Crystal, Space group, Case, Functional, Result
intermetallic Ru2NiAl2, #107, "(110) facet, 4.2 Å film", HSE12, density of states within about 0.2 eV of the Fermi level 0.154 states/eV per atom
intermetallic Pt4Cu5, #139, "(100) facet, 15.8 Å film", HSE06, theoretical band gap 0.00 eV
intermetallic Ir3RhCo4Al8, #123, -, PBEsol+DMFT, largest lasting moment of a d shell in the paramagnet 0.265 μB; largest instantaneous moment of a d shell 1.359 μB; mass enhancement of the quasiparticles 1.423
1T-tantalum(IV) sulfide, #164, -, PBEsol, density of states within about 0.4 eV of the Fermi level 0.456 states/eV per atom